r2SCAN meta-GGA gives Si on Hf's site next to interstitial F in monoclinic HfO2 in P21/c (charge -1, C1 symmetry, local vibrational mode: the 3rd highest of 4) (remark: its lab check passed, but had no case like this) a ²⁸Si→³⁰Si isotope shift of the harmonic frequency for the defect's Si atom of -6.7 cm^-1 and a ¹⁶O → ¹⁸O isotope shift of the harmonic frequency for an O atom 1.60 Å from the defect Si atom of -24.9 cm^-1.
transition-state theory on optB88-vdW//r2SCAN+rVV10 gives bis(ethylcyclopentadienyl)ruthenium adsorbed on a full inhibitor layer of 1,3-dimethylimidazol-2-ylidene (bound by IMe + H* → C5H9N2*; 0.7 per nm²) on methylated a-SiO2 slab modeling SiOCH, bearing 2.8 Si-CH3 groups and 1.4 OH groups per nm² (lateral cell area 1.45 nm², under 10 Pa of gas) (remark: not checked against measurements; one patch of a glass that a learned potential made; the slab may have a lower form; with estimated vibrations) a log10 of the equilibrium fractional coverage of the molecular (non-dissociated) precursor state at 250 °C, ignoring its reactions of -4.1.
harmonic transition-state theory on r2SCAN+rVV10//rev-vdW-DF2 predicts that the reaction SiHBr3* → SiHBr2* + Br* on Si-terminated TiSi(210) (axes b < c < a) (remark: the same calculation in rev-vdW-DF2 missed its lab check on barriers; it probably has a faster way to split) has a log10 of the forward rate constant in s⁻¹ at 200 °C of 10.2, a log10 of the forward rate constant in s⁻¹ at 300 °C of 10.6, a log10 of the forward rate constant in s⁻¹ at 400 °C of 10.9, a log10 of the reverse rate coefficient in s⁻¹ per surface site at 300 °C, for unit coverages of the reacting species of 4.5 and a log10 of the fraction of gas-phase collisions with the surface that lead to reaction at 300 °C of 0.0.
HSE06 hybrid DFT predicts that an oxygen–zirconium divacancy (VO–VZr) in Hf1 O4 Zr1 in Pc, monoclinic (polar orthorhombic phase, Hf and Zr in alternate (001) planes, charge -3, spin 1/2, on the O site with 1 Hf and 2 Zr at a mean 2.11 Å, about C1 symmetry, nucleus: O with 1 Zr at 1.92 Å and 1 Hf at 2.00 Å, 4.85 Å from the atom with the most spin) has a smallest-magnitude principal value of the ¹⁷O hyperfine tensor of -7.93 MHz, a ¹⁷O principal hyperfine coupling constant (middle by magnitude) of -8.08 MHz, a largest-magnitude principal value of the ¹⁷O hyperfine tensor of -12.1 MHz and a core correction A1c to the ¹⁷O Fermi-contact hyperfine coupling of 0.89 MHz.
r2SCAN molecular dynamics gives the recoil ejection of F from the surface of (100) silicon substrate, originally bare with buckled dimers in a p(2×2) pattern, that has taken up 3.4 × 10¹⁴ HF/cm² (outermost F atom with 1 F-Si bond to the surface, 6.819 eV recoil along the outward surface normal, 1.18 nm² cell, 0 K, single trajectory) a mag. moment on the F (atomic spheres, 6.76 fs) of 0.00 μB, a mag. moment on the F (atomic spheres, 14.87 fs) of 0.00 μB, a mag. moment on the F (atomic spheres, 23.87 fs) of 0.00 μB, a mag. moment on the F (atomic spheres, 35.87 fs) of 0.46 μB, a mag. moment on the F (atomic spheres, 50.87 fs) of 0.54 μB and a mag. moment on the F (atomic spheres, 67.37 fs) of 0.56 μB.
HSE06 ΔSCF on r2SCAN+rVV10 geometries gives a surface Ti atom (bonded to 5 O, and to N of the adsorbate; 1.5 Å below the adsorbate-free surface's top heavy atom) beside intact adsorbed SiMe3(NMe2) on hydroxylated anatase TiO2(001) slab with 4.7 terminally bound OH per nm² of surface (surface concentration Γ = 0.78 nm⁻²) (remark: its lab check passed, but had no case like this; the real surface's full reconstruction is left out; at best metastable, as a reacted form is lower; less sure for a transition metal in a compound) a Ti 2p3/2 binding energy shift relative to the substrate peak of -0.24 eV.
HSE06 on r2SCAN geometries predicts that an In atom (bonded to 6 O; 3.94 Å from the defect) at an O vacancy holding one H (charge -1; as H on metal; the missing O was bonded to 3 In and 1 Zn; nearest metals In at 1.9 Å, In at 2.2 Å, In at 2.2 Å, In at 2.4 Å and Zn at 2.9 Å) in amorphous In-Ga-Zn oxide (In:Ga:Zn = 4:2:3) (remark: such values missed their lab check, which had only other elements; a learned potential made the glass; it may ionize in a larger cell; metals trap two of the electrons, and in HSE06 such forms are almost never as stable as charge +1) has a ¹¹⁵In quadrupolar coupling constant C_Q of -228 MHz.
harmonic transition-state theory on RPBE//rev-vdW-DF2 gives SiBr3CH3* dissociation to SiBr3* + CH3* on TaSi2(10-12)-Si (remark: only an estimate, as no saddle converged; further bonds break past the saddle; the reactant is unbound in this method, so this means little) a log10 of the forward rate constant in s⁻¹ at 200 °C of -8.6, a log10 of the forward rate constant in s⁻¹ at 300 °C of -4.8 and a log10 of the forward rate constant in s⁻¹ at 400 °C of -2.1.
B2GP-PLYP-D3(BJ)//ωB97X-D3(BJ) gives gaseous Ga(O)H (name: hydridooxogallium) (remark: not checked against measurements) a vertical ionization energy of 10.21 eV, an adiabatic ionization energy of 9.98 eV, an adiabatic electron affinity (EA_a) of 0.66 eV and a vertical photodetachment energy of the anion of 1.53 eV.
RPBE//r2SCAN+rVV10 gives the reaction Ru(dmbd)(CO)3 → Ru(dmbd)(CO)2* + CO (neutral ligand's displacement; dmbd = 2,3-dimethylbutadiene) on hydroxylated α-Al2O3(0001) with 15.3 bridging OH/nm² (1.37 nm² surface cell) (remark: not checked against measurements) an E_ads before reaction (negative = bound) of 0.29 eV, an energy of the separated products relative to the separated reactants of 1.74 eV, a reaction energy at the most stable site found, from separated reactants to separated products of 1.72 eV, a reaction energy ΔE, separated reactants → adsorbed products (before desorption) of 1.83 eV and an E_des (product) of -0.09 eV.
ωB97M-V/C-PCM//B3LYP-D4 predicts that the aqueous cleavage of the Si-O bond of Si(CH3)-O at a corner of the cage Si4O6, whose other corners bear H (a cluster model of a low-k organosilicate) by water (microsolvated by 3 additional waters, in pure water, associative channel, not the lowest located) (remark: this method missed its lab check) has an effective activation Gibbs energy at 25 °C (maximum rise above the lowest preceding minimum, reactants included) of 107.9 kJ mol⁻¹.
HSE06 on r2SCAN geometries gives an O atom (bonded to 2 In, 1 Ga and 1 Zn at 1.90 to 2.30 Å) in InGaZnO4 in the amorphous phase (quenched sample no. 3, free of defects) (remark: such values missed their lab check; a learned potential made the glass) a nuclear quadrupole coupling constant C_Q of ¹⁷O of 1.98 MHz.
PBE0-D3(BJ)/SMD//B3LYP-D4 predicts that the aqueous cleavage of the Si-O bond of SiF3-OSi(OSiH3)3 (a cluster model of SiO2) by water (3 further explicit waters, in pure water, associative path) (remark: this method missed its lab check) has a free energy of the pre-reaction complex with respect to the isolated reactants at 25 °C of 14.7 kJ mol⁻¹, a first transition-state free energy referenced to the reactants at infinite separation (silicon–oxygen bond formation, 25 °C) of 26.8 kJ mol⁻¹, a Gibbs energy change from the separated reactants to the first intermediate (adduct) at 25 °C of 3.8 kJ mol⁻¹, a Gibbs free energy of the second transition state (H transfer) relative to the separated reactants at 25 °C of 7.0 kJ mol⁻¹, a ΔG(IM2) relative to isolated reactants (adduct, T = 25 °C) of -4.5 kJ mol⁻¹ and a free energy of the third activated complex (H transfer) relative to the sum of the individual reactant free energies at 25 °C of 18.1 kJ mol⁻¹.
r2SCAN with HSE06 band edges gives a substitutional La impurity at the Si site (LaSi) in sinoite (Si2ON2) (remark: the carriers may be the host's own; less sure for a partly filled d or f shell; the host's gap may be too narrow; this method missed its lab check) a (0/-1) defect level above the top of the valence band of 2.06 eV and a (0/-1) defect level below the bottom of the conduction band of 4.56 eV.
harmonic transition-state theory on r2SCAN+rVV10//rev-vdW-DF2 gives the reaction Ti(CH3)CpCl2* + H* → TiCpCl2* + CH4* on Al-terminated γ-TiAl(110) (remark: the same calculation in rev-vdW-DF2 missed its lab check on barriers; the energy of spin polarization is rev-vdW-DF2's; the barrier may be far too high, as the path may not begin at the reactant's lowest pose; the slab's lower magnetic state isn't used) a log10 of the reverse rate coefficient in s⁻¹ per surface site at 300 °C, for unit coverages of the reacting species of -8.8.
harmonic transition-state theory on RPBE//rev-vdW-DF2 predicts that the reaction O2* → 2 O* on Si-terminated hexagonal MoSi2(10-11) (remark: a lower minimum than the products' lies just after the saddle; it probably has a faster way to split) has a log10 of the reverse rate coefficient in s⁻¹ per surface site at 300 °C, for unit coverages of the reacting species of -20.5.
PBE0-D3(BJ)/SMD//B3LYP-D4 with no outer waters and a literature proton hydration energy predicts that the aqueous half-reaction [CrCl2(H2O)4]⁺ + e⁻ ⇌ [CrCl2(H2O)3] + H2O (remark: the same calculation in ωB97M-V/SMD missed its lab check; the method's mean absolute error on like measurements is 0.38 V) has a standard electrode potential vs SHE of 0.00 V.
r2SCAN+rVV10//rev-vdW-DF2 predicts that *MoF5 → *MoF4 + *F on Mo5Si3(110) (Si-terminated) (remark: the same calculation in rev-vdW-DF2 missed its lab check; it probably has a faster way to split) has an activation energy (Ea) relative to the adsorbed reactant state of 0.06 eV and an Ea,app (from the gas-phase reactant) of -2.80 eV.
transition-state theory on HSE06-D3(BJ)//r2SCAN+rVV10 predicts that the reaction SiH4(g) + Cl* → H* + SiH3Cl(g) (exchange with a surface group; the two bonds swap partners) at a surface Ge atom on chlorine-terminated Ge(001)-2×1 surface (2.56 nm² surface cell) (remark: not checked against measurements) has a common logarithm of the barrier-crossing frequency per free site, in s⁻¹, from the gas at 1 Torr and 300 °C of -6.4, a common logarithm of the barrier-crossing frequency per free site, in s⁻¹, from the gas at 1 Torr and 400 °C of -5.0 and a common logarithm of the barrier-crossing frequency per free site, in s⁻¹, from the gas at 1 Torr and 500 °C of -3.9.
r2SCAN+rVV10 gives CoCp(CO)2 adsorbed on TiN(111), with a full layer of O in the places of the next N (coverage 1.08 per nm², intact) (remark: an idealized termination) a closest nonbonded contact between adsorbate O and surface Ti of 3.60 Å.
r2SCAN-D4//ωB97X-D3(BJ) predicts that the gas-phase dissociative electron attachment e⁻ + TeOF4 → TeF4⁻ + O (remark: not checked against measurements) has an Eth (thermochemical, 0 K) of -0.22 eV.
B3LYP-D4/C-PCM with 12 explicit outer waters predicts that [Co(NH3)3(OH)]+ in water (tetrahedral, quartet) has a mean length of the Co–ammine bonds of 2.058 Å, an average Co–OH bond length of 1.948 Å, a number of solute–outer water hydrogen bonds with the solute as donor of 7 and a hydrogen-bond number NHB (donor: outer waters, acceptor: solute) of 2.
scalar-relativistic Hartree-Fock gives an isolated pair of neutral Tl and Pb atoms (lowest electronic state found, spin-unrestricted) (remark: unlike r2SCAN's) a number of unpaired electrons (nα − nβ) at r = 2 Å of 3.
HSE06 (partly with r2SCAN force constants) + T-matrix and Boltzmann transport predicts that a substitutional S impurity at the As site (SAs) in cubic BAs in F-43m, cubic (charge state +1, free-carrier scattering neglected, defect concentration 1 × 10²⁰ cm⁻³) (remark: the same calculation in r2SCAN missed its lab check on dopants that give free carriers) has an avg. phonon-defect scattering rate (ΔM only, f = 1.5 THz) of 0.067 ns⁻¹, an avg. phonon-defect scattering rate (ΔM only, f = 2 THz) of 0.21 ns⁻¹, an avg. phonon-defect scattering rate (ΔM only, f = 3 THz) of 1.1 ns⁻¹, an avg. phonon-defect scattering rate (ΔM only, f = 4 THz) of 4.1 ns⁻¹, an avg. phonon-defect scattering rate (ΔM only, f = 6 THz) of 29 ns⁻¹ and an avg. phonon-defect scattering rate (ΔM only, f = 8 THz) of 51 ns⁻¹.